Simulation summary

Within r²SCAN, an In atom (neighbours O at 2.16, 2.23, 2.26, 2.27 and 2.29 Å; H at 1.80 Å; nearest metal Ga at 3.17 Å; 1.8 Å from the defect) at an O vacancy holding one H (charge -1; as H on metal; the missing O was bonded to 3 In; nearest metals In at 1.6 Å, In at 2.1 Å, In at 2.2 Å, Ga at 2.9 Å and Ga at 3.5 Å) in amorphous InGaZnO4 generated with a cooling rate of 3 K/ps (remark: not checked against measurements; a learned potential made the glass; metals trap two of the electrons, and in HSE06 such forms are almost never as stable as charge +1; without the cell's charged background, about 0.2 eV higher per unit of positive charge; with the core hole its sign may differ) is found to have an initial-state contribution to the In 1s binding energy shift from the average over In atoms in the defect-free film of 0.23 eV and an initial-state In 1s core-level binding energy shift relative to the same atom in the defect-free structure of 0.11 eV.